DFT results

We ran ωB97X-D3(BJ) on gaseous Al(SH)3⁺ (doublet, cation of: tris(sulfanyl)aluminium) and found that its smallest aluminum–sulfur internuclear separation (central atom to ligand) is 2.110 Å, its longest Al–S distance from the central atom to a ligand is 2.224 Å, its smallest S–Al–S valence angle is 82 ° and its widest angle at aluminum between two Al–S bonds is 141 °.